Calculated properties

Within DFT-r2SCAN, Zr2Ru5GaSi2 (space group P4/mbm) is found to have a R(450 nm) of 51 %, a R(550 nm) of 50 %, a R(633 nm) of 52 % and a R(650 nm) of 53 %. Within DFT-r2SCAN, ScRu6P4 (space group P-6m2) is found to have a Re(ε) at 633 nm of 6.9 and an Im(ε) at 633 nm of 24. Within DFT-r2SCAN, V5Fe6Ga (space group Immm, orthorhombic) is found to have a saturation magnetisation μ_0M_s of 0.47 T and a spin polarisation at the Fermi level of -13 %. Cs2KBO3 (space group C2) was studied in r²SCAN shifted to the HSE06 gap, where its RI at 589 nm (35° from the c axis) equals 1.67, its real part of the refractive index at 589 nm with the electric field 23° off the a axis equals 1.69 and its real part of the refractive index for E ∥ b at 589 nm equals 1.69. Within r²SCAN+rVV10, K4YNp3S8 (space group R-3m, rhombohedral) is found to have a 300 K effective density of valence-band states NV of 7e+19 cm⁻³, a spacing between the uppermost valence band and the next one of like spin of 0.00 eV and an energy separation between the spin-up and spin-down valence-band maxima of 2.21 eV. Li5NpO6 (space group C2/m, monoclinic) was studied in DFT-r2SCAN, where its [10−1] hole mass equals 1.0 m_0, its b-axis hole effective mass equals 3.6 m_0 and its [101] hole mass equals 5.0 m_0. CoGaWO6 (space group P4_2nm, tetragonal) was studied in r²SCAN+U, where its basal-plane hole effective mass equals 3.0 m_0 and its hole effective mass along [001] equals 4.8 m_0. FeNi5Pd2 (space group I4/mmm) was studied in DFT-r2SCAN, where its volume-normalized absorption cross section of a small nanosphere in water (400–700 nm) equals 14 μm²/μm³ and its volume-normalized absorption cross section of a small nanosphere in water (700–1350 nm) equals 3.0 μm²/μm³. Zr5Zn4In (space group P4/mmm, tetragonal) was studied in DFT-r2SCAN, where its unscreened plasma frequency equals 2.61 eV, its rms band velocity at the Fermi level equals 3.59 ×10⁵ m/s, its figure of merit ρ0λ equals 27.3 ×10⁻¹⁶ Ω m², its minimum plasma frequency equals 1.41 eV, its maximum plasma frequency equals 3.03 eV and its ρλ product along the best axis equals 20.1 ×10⁻¹⁶ Ω m². Within r²SCAN+U, Tl2HgNpBr6 (space group R3, rhombohedral) is found to have a Tl 6s electron count per atom (filled states) of 2.0, an occupied Tl 6s band center relative to the valence band maximum of -3.56 eV, a Tl 6p electron count per atom (filled states) of 0.8, a Hg 5d electron count per atom (filled states) of 10, an occupied Hg 5d band center relative to the valence band maximum of -3.98 eV and a Np 6d electron count per atom (filled states) of 2.2. MnNpF6 (space group Fm-3m, cubic) was studied in r²SCAN+U, where its ΔEf equals -3.55 eV atom⁻¹. Within r²SCAN+rVV10, Li(O2)4 (space group R-3m, rhombohedral) is found to have a volume per atom of 11.6 Å³/atom.